Simulation summary

| Crystal | Symmetry | System | Method | Remark | Hole barrier height from rutile TiO2 (HSE06) [eV] | Lower of the electron and hole barriers from rutile TiO2 at the HSE06 level [eV] |
|---|---|---|---|---|---|---|
| RbTlPdI4 | No. 47 | (010) surface plane, against: TiO2 | band alignment (HSE06, as a correction to r²SCAN+rVV10) | about 0.5 eV more on a face of like energy | -2.70 | -2.70 |